{"compound": "Mg₂Cu", "space_group": "#70", "method": "r2SCAN meta-GGA", "remark": "−1.92 eV and −1.51 eV on other faces", "DFT-r2SCAN OH adsorption energy [eV]": -1.91}
{"compound": "Th₂Cu₃", "space_group": "#63", "system": "(010) facet", "method": "r2SCAN meta-GGA", "DFT-r2SCAN OH adsorption energy [eV]": -2.19, "E_ads(Cl) from r2SCAN [eV]": -2.80, "difference in adsorption energy (Cl minus OH) at the r2SCAN level [eV]": -0.601}